Computed values

volume diffusion of indium in ruthenium; RPBE (remark: the same calculation in r2SCAN missed its lab check); ΔE_sub of In relative to the most stable In state there: 0.00 eV; energy of the In–vacancy complex on Ru sites above the most stable In configuration there: 2.14 eV
In interface diffusion at the Rh(111) ∥ α-quartz SiO2(0001) CSL interface (O-terminated), commensurate 13:4 interface supercell, rotated 13.9°, SiO2 strained -1.5%/-1.5%; RPBE (remark: the same calculation in r2SCAN missed its lab check; an idealized interface); ΔE_sub of In relative to the most stable In state there: 0.37 eV; energy of the In–vacancy complex on Rh sites above the most stable In configuration there: 0.00 eV
In diffusion along the Cu(111)/Ru(0001) coincidence interface, 13:12 coincidence cell, rotation angle 16.1°, Ru strained by -2.7% and -2.7%; RPBE (remark: the same calculation in r2SCAN missed its lab check; an idealized interface); ΔE_sub of In relative to the most stable In state there: 0.00 eV; energy of the In–vacancy complex on Cu sites above the most stable In configuration there: 0.53 eV